compound & symmetry & case & method & atomic volume [Å³ per atom] \\
\hline
Ti3NbSi2Ge2 & Pmmm & at 8 GPa & r²SCAN & 15 \\